First-principles data

hexagonal BN (space group #187) / r²SCAN / shear modulus: 93 GPa / Young's modulus: 225 GPa; vs experiment: BN (cubic, F-43m): shear modulus = 409 GPa; BN (phase not stated): Young's modulus = 82.7 GPa (ceramic, 294 K, 0 to 5% porosity)
rhombohedral Gd3InO6 (space group #148) / r²SCAN / shear modulus: 55 GPa / Young's modulus: 147 GPa